Calculated properties

Crystal  System  Theory  Remark  Result
AlAs(110), otherwise clean  reaction Cl* + H* → HCl(g) (recombinative desorption) at two bonded surface atoms (Al-Cl and As-H), simulation cell of area 1.36 nm²  HSE06-D3(BJ)//r2SCAN+rVV10  r2SCAN+rVV10 missed its lab check on barriers  activation energy 1.57 eV; activation barrier for the reverse reaction, starting from the adsorbed products 0.21 eV; overall activation energy (maximum energy increase from any state to any later state, including desorption) 1.83 eV
bare GaP(110)  etch step NF3(g) → F (on 1 Ga) + NF2 (on 1 P) (NF3 breaking its N-F bond), 1.25 nm² cell  ωB97M-V//r2SCAN+rVV10  not checked against measurements  activation energy from the adsorbed state 0.37 eV; transition state energy with respect to the separated reactants 0.10 eV; backward reaction barrier 2.46 eV; highest overall barrier between any state and a later state on the energy profile 0.37 eV
β-Si3N4(0001) with 6.0 NH2 and 6.0 NH per nm²  reaction N-H* + NiCp2 → N-Ni(C5H5)* + CpH (first ligand exchange), 1.50 nm² cell  RPBE//r2SCAN+rVV10  r2SCAN+rVV10 missed its lab check on barriers; a second program differs on some of this step's energies  activation energy from the adsorbed state 2.41 eV; E_TS relative to separated reactants 2.67 eV; E_a,rev (from adsorbed products) 1.38 eV; overall activation energy, largest rise from any state to a later one, with desorption included 2.67 eV
Ge(111) with a single hydrogen atom chemisorbed on each first-layer germanium atom  etch step (*Ge)2GeCl2 + HCl(g) → (*Ge)GeCl3 + *GeH (HCl breaking the Ge-Ge back bond; once the site has reacted with 1 HCl), in-plane cell area of 1.25 nm²  r2SCAN+rVV10  this method missed its lab check on barriers  activation energy from the adsorbed state 1.75 eV; TS energy relative to isolated reactants 1.49 eV; ΔE‡_rev 1.50 eV
hydroxylated monoclinic ZrO2(-111), with 4.5 bridging OH per nm²  reaction O-Zr(NMe2)3* → O-ZrH(NMe2)2* + MeN=CH2 (β-hydride elimination; following O-H* + Zr(NMe2)4 → O-Zr(NMe2)3* + HNMe2; the grafted Zr is bonded to two O of the surface), 1.33 nm² cell  RPBE//r2SCAN+rVV10  not checked against measurements  activation energy 2.04 eV; activation barrier for the reverse reaction, starting from the adsorbed products 0.23 eV; overall activation energy (maximum energy increase from any state to any later state, including desorption) 2.04 eV
TMS-functionalized amorphous SiO2 with 2.1 O-TMS groups/nm² and 2.1 OH groups/nm²  etch step (*O)3Si(OSi(CH3)3) + H2O(g) → (*O)3Si(OH) + Si(CH3)3(OH)(g) (H2O replacing OSi(CH3)3), four-coordinate Si site, Si-O = 1.59/1.61/1.65/1.65 Å in the initial state, 1.59 Å bond dissociates, 1.45 nm² periodic cell  HSE06-D3(BJ)//r2SCAN+rVV10 with a ωB97M-V cluster correction  r2SCAN+rVV10 missed its lab check on barriers; one patch of a glass that a learned potential made; one site of one small amorphous model  activation energy from the adsorbed state 1.28 eV; TS energy relative to isolated reactants 0.98 eV; E_a,rev (from adsorbed products) 1.18 eV; overall activation energy (maximum energy rise from any state to any later state, desorption included) 1.28 eV
bare GeO2 rutile (110)  etch step CF3I(g) → CF3 (on 1 O) + I (on 1 Ge) (CF3I breaking its C-I bond), in-plane cell area of 1.07 nm²  HSE06-D3(BJ)//r2SCAN+rVV10  not checked against measurements; sensitive to the slab's thickness  activation energy from the adsorbed state 1.92 eV; TS energy relative to isolated reactants 1.16 eV; ΔE‡_rev 3.08 eV; overall barrier height (largest energy of any state relative to any preceding state) 1.92 eV
clean InN (11-20) facet  reaction Mg(C5H5)2(g) → MgC5H5* + C5H5* (dissociative adsorption; MgC5H5 goes to the N atom and C5H5 to the In atom) at two top atoms that face each other across a trough (bare In and bare N), surface supercell of 1.40 nm²  rev-vdW-DF2//r2SCAN+rVV10  r2SCAN+rVV10 missed its lab check on barriers; a higher saddle may lie on the way; a lower path may exist; the saddle may be that of another motion  activation energy from the adsorbed state 1.23 eV; E_TS relative to separated reactants -0.50 eV; activation energy of the reverse reaction starting from an intermediate 0.60 eV